With DFT (r2SCAN), we obtain for Ca3Pt3Ga8 in C2/m a width of hyperbolic range of 0.00 eV and a mean interband ε2 from 800 to 2500 nm of 47.
Calculations on Zr6NbAu5 in Cmmm with DFT (r2SCAN) yield a width of hyperbolic range of 0.00 eV and a mean interband ε2 from 800 to 2500 nm of 43.
With DFT (r2SCAN), we obtain for Sr2Pt6SiB in R-3m a width of hyperbolic range of 0.00 eV and a mean interband ε2 from 800 to 2500 nm of 33.
With DFT (r2SCAN), we obtain for Y2AgZn4Al3 in P-4m2 a width of hyperbolic range of 0.00 eV and a mean interband ε2 from 800 to 2500 nm of 29.
Calculations on Y3Ir2In3 in P-62m with DFT (r2SCAN) yield a width of hyperbolic range of 0.00 eV and a mean interband ε2 from 800 to 2500 nm of 53.
With r²SCAN+rVV10, we obtain for BaTaSe3 in P6_3/mmc a width of hyperbolic range of 0.12 eV and a mean interband ε2 from 800 to 2500 nm of 5.5.
With DFT (r2SCAN), we obtain for Sr5Pd2Ag in I4/mcm a width of hyperbolic range of 0.00 eV and a mean interband ε2 from 800 to 2500 nm of 28.
With DFT (r2SCAN), we obtain for Sr2Mg3Cd in R-3m a width of hyperbolic range of 0.00 eV and a mean interband ε2 from 800 to 2500 nm of 35.